Simulation summary

compound, space group, theory, remark, result
cubic Rb₂NaMgF₆, "Fm3̄m, No. 225", DFT-PBEsol, -, E_f -2.71 eV atom⁻¹
rhombohedral Cu₂TiBr₆, "R3̄, No. 148", DFT-HSE06, doubtful: it includes the strain energy of another functional's geometry, E_f -0.95 eV atom⁻¹
tetragonal Hf₂ZnIn, "P4/mmm, No. 123", DFT-PBEsol, -, D(E) averaged from about 0.2 eV below to about 0.2 eV above EF 0.770 states/eV per atom; mean Fermi velocity ⟨vF⟩ 3.502 10⁵ m/s; VRH shear modulus G 52.17 GPa; Hill-averaged Young's modulus 135.7 GPa; C11 167.8 GPa; C12 86.21 GPa
hexagonal VWSe₂Te₂, "P6̄m2, No. 187", rVV10+SOC, -, total magnetic moment per atom 0.16 μB per atom
tetragonal CaSn₂Sb, "P4/mmm, No. 123", DFT-PBEsol, without LO-TO splitting, highest Γ-point phonon frequency 181 cm-1
rhombohedral Ca₂AgPt₃, "R3̄m, No. 166", DFT-r2SCAN, -, lowest optical phonon frequency at Γ (imaginary shown as negative) 62.62 cm-1
tetragonal Be₂CuInS₄, "I4̄2m, No. 121", PET-MAD-S 1.6 (machine-learned potential), -, lowest optical phonon frequency at Γ (imaginary shown as negative) 105.5 cm-1
triclinic Ca₄ZnHg₃As₄, "P1, No. 1", DFT-PBEsol, doubtful, average electronic part of the relative permittivity 15.27; orientationally averaged refractive index in the long-wavelength limit 3.907